DFT results

Calculations on a Ru2Al3(001) slab (I4/mmm, no. 139) (21.4 Å slab) with PBEsol yield a ⟨dNN⟩ of 2.523 Å, a height difference between the highest and lowest nuclei in the film of 19.62 Å and a shortest nearest-neighbor distance of 2.467 Å. With PET-OMAD-S+D3(BJ) (machine-learned potential), we obtain for BiSbTe3 (C2/m, no. 12) a volume per atom of 31 Å³ per atom.